Within DFT (PBEsol), Rb3K2LiAs2 (R-3m) (remark: doubtful) is found to have a ⟨ε_∞⟩ of 6.886 and a direction-averaged n(0) of 2.624. Within DFT (PBEsol), BeTiIrAl (F-43m) (remark: doubtful) is found to have a ⟨ε_∞⟩ of 24.11 and a direction-averaged n(0) of 4.910. Within DFT (PBEsol), Sc2Al2B3N7 (Imm2, orthorhombic) (remark: doubtful) is found to have a ⟨ε_∞⟩ of 6.290 and a direction-averaged n(0) of 2.508. LiGaSe2 (P-4m2, tetragonal) was studied in DFT (PBEsol) (remark: doubtful), where its ⟨ε_∞⟩ equals 6.168 and its direction-averaged n(0) equals 2.483. Within DFT (PBEsol), CaInAsS (R3m, rhombohedral) (remark: doubtful) is found to have a ⟨ε_∞⟩ of 10.41 and a direction-averaged n(0) of 3.227. InBN2 (R3m, rhombohedral) was studied in DFT (LDA) (remark: doubtful), where its ⟨ε_∞⟩ equals 7.851 and its direction-averaged n(0) equals 2.802. Within DFT (PBEsol), Cu2CdSiS2Se2 (Fmm2, orthorhombic) (remark: doubtful) is found to have a ⟨ε_∞⟩ of 9.028 and a direction-averaged n(0) of 3.005. Pb2OPo (P4/nmm, tetragonal) was studied in DFT (PBEsol) (remark: doubtful), where its ⟨ε_∞⟩ equals 23.42 and its direction-averaged n(0) equals 4.840.